Computed values

Calculations on MgAu8Zn2 (No. 12) with DFT-r2SCAN yield a density of states at the Fermi level of 0.23 per eV per atom.

With DFT-r2SCAN, we obtain for Ni2RhSb (No. 119) a density of states at the Fermi level of 0.69 per eV per atom.

With DFT-r2SCAN, we obtain for ZrTi2CuN (No. 123) a density of states at the Fermi level of 0.50 per eV per atom.

Calculations on Nb3VMo8 (Immm) with DFT-r2SCAN yield a density of states at the Fermi level of 0.47 per eV per atom.